| compound | space group | case | method | isomeric shift of Sn referred to CaSnO₃ or SnO₂ [mm/s] | nuclear quadrupole splitting of Sn [mm/s] | principal EFG component Vzz at the Sn site [×10²¹ V/m²] | ηQ(Sn) |
|---|---|---|---|---|---|---|---|
| monoclinic SnZnLi₂Te₄ | Pc | 119Sn Mössbauer spectrum | r2SCAN+rVV10 | 1.79 | -0.08 | 0.99 | 0.25 |
| orthorhombic Bi₆Sn₂Sr₅ | Pbam | 119Sn Mössbauer spectrum | r2SCAN+rVV10 | 2.09 | 0.18 | -2.16 | 0.10 |
| orthorhombic SnRh₂Ba | Pmmn | 119Sn Mössbauer spectrum | r2SCAN | 1.66 | -0.85 | 9.79 | 0.54 |
| monoclinic SnRb₂SeS₂ | C2/m | 119Sn Mössbauer spectrum | r2SCAN+rVV10 | 1.36 | 1.28 | -13.8 | 0.84 |
| SrPdCuSn2 | I-4m2 | 119Sn Mössbauer spectrum | r2SCAN | 1.88 | -0.94 | 11.3 | 0.11 |
| tetragonal ordered Sn₀.₈Ge₀.₂S | I4 | 119Sn Mössbauer spectrum | r2SCAN | 3.75 | -0.44 | 4.90 | 0.75 |
| triclinic CuSnN₂H₁₂O₆ | P-1 | 119Sn Mössbauer spectrum | r2SCAN+rVV10 | 0.11 | -0.49 | 5.74 | 0.34 |
| monoclinic SnIrSr₄ | C2/c | 119Sn Mössbauer spectrum | r2SCAN | 1.96 | -1.14 | 13.7 | 0.18 |